DFT results

ordered Mg$_{0.5}$Zn$_{0.5}$Se (Cm, #8), neutral Mg monovacancy (site 2 of 4), 32-atom supercell, referenced to the pure elements | optB86b-vdW (remark: doubtful: it includes the strain energy of another functional's geometry) | formation energy: 4.89 eV
KPbF$_2$Br (100) (Cmcm, #63), 8.9-Å-thick slab | HISS | calculated minimum direct band gap: 5.440 eV
intermetallic Ta$_3$Sn (Pm$\bar{3}$n, #223) | r2SCAN | a: 5.293 angstrom; vs measured: a = 5.276 Å (A15)
Sr$_4$Ti$_4$O$_{11}$ (strontium titanium oxide) (Pmm2, #25), neutral Sr monovacancy (site 1 of 4), 38-atom simulation cell | PBEsol | mean radial displacement of the defect's first coordination shell (positive outward): 0.104 angstrom | maximum change in position of a host atom: 0.184 angstrom
TiSnSSe$_3$, isolated sheet | r2SCAN+rVV10 | density of electronic states g(E) within roughly 0.4 eV on either side of the Fermi level: 0.203 states/eV per atom
cadmium stannate (Pbam, #55), C atom occupying an O lattice site (5-fold site), on 1 of 16 sublattice sites | PBEsol | substitution energy: 7.39 eV
Sc3Te4 (C2/m) | PBEsol | volume: 27.5 Å³ per atom
ordered Ba$_{0.75}$Ca$_{0.25}$Mg (P4/mmm, #123), Mn atom occupying a Mg lattice site (9-fold site), on 1 of 16 sublattice sites | r2SCAN | substitution energy: 0.82 eV
CsAuClF$_2$ (C2/m, #12) | SCAN+rVV10 (remark: doubtful) | CBM effective mass: 6.06 m_e
B2NP (Pmn21), (100) surface, 12.9 Å film | MS0 (remark: doubtful: it includes the strain energy of another functional's geometry) | surface energy: -0.11 J/m2
Li2BaSrSb2 (P-3m1) | PET-MAD-S 1.6+D3(BJ) (machine-learned potential) | volume: 29.2 Å³ per atom
In$_3$N$_2$P (Cmc2$_1$, #36), Mg atom occupying an In lattice site (site 3 of 3), on 1 of 12 sublattice sites | HSE06 | density of electronic states g(E) within roughly 0.4 eV on either side of the Fermi level: 0.086 states/eV per atom
ordered Cd$_{0.125}$Hg$_{0.25}$Zn$_{0.625}$S (P3m1, #156), Sb atom occupying a S lattice site (site 5 of 8), on 1 of 24 sublattice sites | r2SCAN | a: 3.933 angstrom | lattice parameter c: 26.37 angstrom | average of the 4 shortest interatomic distances from the doping site: 2.580 angstrom | volume change per atom: 1.425 %
TaRu$_3$Ge$_2$ (tantalum ruthenium germanide), thin (101)-oriented layer, ≈11-Å-thick layer with the outermost Ru substituted by Ni, indices in the ordered crystal's lattice basis | optB88-vdW | work function: 5.04 eV
antifluorite magnesium germanide (110) (Fm$\bar{3}$m, #225), 11.2-Å-thick slab | PBEsol | surface energy: 0.86 J/m2
InGa$_4$AlSb$_6$ (indium gallium aluminum antimonide) (Cm, #8) | PBEsol (remark: without LO-TO splitting) | ω$_{max}$(Γ): 298 cm-1
ScRuCoP$_2$ (scandium ruthenium cobalt phosphide) (I$\bar{4}$m2, #119), (100) surface, 3.8-Å-thick slab | r2SCAN+rVV10 | work function: 4.43 eV
intermetallic Y$_3$RhAl$_3$Sn$_2$ (10$\bar{1}$0) (P$\bar{6}$2m, #189), 12.4-Å-thick slab | HSE06 | calculated energy band gap: 0.00 eV
2H-MoSe2 (P63/mmc), Au substituting for Mo, 12.5% Au | rMS-RPBEl | calculated ε(lowest unoccupied) − ε(highest occupied): 0.000 eV
intermetallic Pd$_{13}$Al$_9$ (P$\bar{3}$m1, #164), Pt atom occupying a Pd lattice site (site 1 of 4), on 1 of 26 sublattice sites | PBEsol | density of electronic states g(E) within roughly 0.4 eV on either side of the Fermi level: 0.314 states/eV per atom
intermetallic CrCu$_8$ (001) (I4/mmm, #139), 5.4-Å-thick slab | HSE06 (remark: doubtful) | density of electronic states g(E) within roughly 0.2 eV on either side of the Fermi level: 0.284 states/eV per atom
Mg9Si5 (P63/m), In substituting for Mg (4-fold site), 1 in 18 | PBEsol | density of electronic states g(E) within roughly 0.4 eV on either side of the Fermi level: 0.224 states/eV per atom
Zr2Cu2GeSiP2 (P-4m2), W substituting for Zr, 1 in 8 | HISS | density of electronic states g(E) within roughly 0.4 eV on either side of the Fermi level: 0.197 states/eV per atom
PbSnS2 (P21/c), sheet, 2 layers | LDA | calculated minimum direct band gap: 1.391 eV
MoCrC2 (P63/mmc), Cu substituting for Cr, 1 in 8 | PBEsol (remark: doubtful) | a: 2.840 angstrom | lattice parameter c: 10.71 angstrom | average of the 6 shortest interatomic distances from the doping site: 2.121 angstrom | volume change per atom: 1.070 %
U$_2$SO$_3$Cl$_4$ (R3m, #160) | LDA+U | volume: 20.8 Å³ per atom
intermetallic TaFe$_4$Au (F$\bar{4}$3m, #216), Zn atom occupying an Au lattice site, on 1 of 4 sublattice sites | PBEsol | density of electronic states g(E) within roughly 0.4 eV on either side of the Fermi level: 0.773 states/eV per atom | DOS spin polarization near E$_F$: -15.88 % | net spin magnetization integrated over the cell: 24.44 μ_B | maximum site-projected spin moment: 1.730 μ_B
Ti$_{10}$PdSb$_5$ (titanium palladium antimonide) (C2, #5), neutral Sb monovacancy (next to 10 Ti), 32-atom supercell, referenced to the pure elements | r2SCAN+SOC (remark: doubtful: it includes the strain energy of another functional's geometry) | formation energy: 4.27 eV
intermetallic MoIr$_2$Co (Amm2, #38), neutral Ir monovacancy (site 2 of 3), 32-atom supercell, referenced to the pure elements | MACE-MPA-0 (machine-learned potential) | formation energy: 2.67 eV
BaO$_3$ (barium oxide) (Aea2, #41) | RS-DDH | calculated max. energy gap near E$_F$: 5.879 eV | calculated ε(lowest unoccupied) − ε(highest occupied): 5.879 eV
ordered MgSe$_{0.5}$Te$_{0.5}$ (10$\bar{1}$0) (R$\bar{3}$m, #166), 10.4-Å-thick slab | MS2 | electron affinity: 3.75 eV
Zr$_3$NbS$_8$ (zirconium niobium sulfide) (R$\bar{3}$m, #166), isolated sheet, 2-layer-thick film | rVV10 | cleavage energy: 0.38 J/m2